First-principles data

Cu₄Bi₄S₉ [Pnma] by r2SCAN shifted to the HSE06 gap with spin–orbit coupling -> calculated onset above band gap 0.12 eV, onset of direct absorption at 10 per μm 1.59 eV, direct absorption at 589 nm 29 per μm, efficiency of an ideal solar cell 0.5 μm thick by direct absorption 29.7 %
BiPb₂NaCl₈ [P2/m] by r2SCAN+rVV10 shifted to the HSE06 gap -> refractive index at 589 nm (at 27° from c) 2.04, refractive index at 589 nm (at 27° from a) 2.06, refractive index at 589 nm (along b) 2.07
Ti6Ge5 [Ibam] by DFT-r2SCAN -> mean Bader basin volume (Ti) 11.1 Å³, mean Bader basin volume (Ge) 21.6 Å³
Ge₂ON₂ [Cmc2₁] by DFT-r2SCAN -> hole mass (along c) 1.4 m_e, hole mass (along b) 2.2 m_e, hole mass (along a) 7.3 m_e
AlNb₂C MAX phase by DFT-r2SCAN -> colour CIELAB (L*) 72, colour CIELAB (a*) 6, colour CIELAB (b*) -2, colour CIELAB (C*) 6
Zn₉Cu₂Ni [P1̄] by DFT-r2SCAN -> colour CIELAB (L*) 87, colour CIELAB (a*) -1, colour CIELAB (b*) 2, colour CIELAB (C*) 2
GaTi₃N [P4/mbm] by DFT-r2SCAN -> mean Bader basin volume (Ti) 11.1 Å³, mean Bader basin volume (Ga) 23.6 Å³, mean Bader basin volume (N) 11.5 Å³
C [Immm] by r2SCAN+rVV10 -> electron mass within layers 0.73 m_e, electron density of states mass 1.8 m_e, effective density of conduction states at 300 K 5.8e+19 per cm³, distance to the next conduction band 0.42 eV, hole mass 0.93 m_e, hole mass within layers 0.82 m_e; vs observed: C (diamond, Fd-3m): hole mass = 1.1 m_e (single crystal, effective mass from Hall data, natural p-type, Hall measurements)
AlInMo₄C₂ [P6̄m2] by DFT-r2SCAN -> mean interband ε2 from 800 to 2500 nm 26
Ba2ZnWO6 [Fm-3m] by DFT-r2SCAN -> highest NQR line (O) 0.577 MHz
PdNbTa₆ [Cmmm] by DFT-r2SCAN -> colour CIELAB (L*) 84, colour CIELAB (a*) 0.00, colour CIELAB (b*) 7, colour CIELAB (C*) 7
Al₂CuMg [Cmcm] by DFT-r2SCAN -> mean Bader basin volume (Mg) 6.4 Å³, mean Bader basin volume (Cu) 28.5 Å³, mean Bader basin volume (Al) 15.0 Å³